{"compound": "hydroxyl-terminated monoclinic HfO2(-111) with 2.3 terminal and 2.3 bridged OH per nm²", "system": "band of the Hf-O stretch of OH bonded to Hf (one mode per cell) at the reacting site before the step O-H* + SiH3(NSi2H6) → O-SiH3* + disilazane, A_cell = 1.3 nm²", "method": "r2SCAN+rVV10", "remark": "not checked against measurements; less sure, as it couples to atoms that were held", "integrated IR absorption intensity per cell, polarised along the surface normal [km/mol]": 26}
{"compound": "reaction Ir(acac)3* + O* → Ir(CH3C(O)CC(CH3)O)(acac)2* + OH* on Ir(211) precovered with 5.5 O per nm²", "system": "1.82 nm² cell, acac: acetylacetonate", "method": "optB88-vdW//rev-vdW-DF2", "remark": "the same calculation in rev-vdW-DF2 missed its lab check on clean surfaces' barriers; the layer rearranges into a higher form than its reference, and a lower one may exist; the search may have missed a lower arrangement of the layer; the clean surface's cell may differ in width", "transition-state energy relative to that on the clean surface, both referenced to the gas phase [eV]": 1.85}
{"compound": "amorphous SiO2 with 1.4 free OH groups per nm²", "system": "one impact of a neutral 5 eV Cl atom, incidence along the surface normal, lateral distance 0.34 Å to the O atom 0.6 Å below the top and 1.46 Å to the Si atom 1.2 Å below the top, slab temperature 0 K, at peak projectile force", "method": "DFT-r2SCAN", "remark": "not checked against measurements; one trajectory, not a mean; a learned potential made the glass", "E_pot relative to the resting slab plus the isolated projectile [eV]": 1.66}
{"compound": "wurtzite ZnO with Al on 8.33% of the cation sites and compensating vacancies on 4.17% of the cation sites", "system": "stress-free, one quasi-random Zn42Al4O48 cell", "method": "r2SCAN+rVV10", "average Bader charge of O [e]": -1.34}